Calculated properties

HfO2 in the orthorhombic Pbcn structure with 6.25% Ca and 12.5% Ta substitution on the cation sublattice, cell and ions relaxed to zero stress, single Hf26Ta4Ca2O64 SQS cell
functional: r2SCAN+rVV10
effective number of nearest neighbors of O: 2.8
mean O bond length: 2.068 Å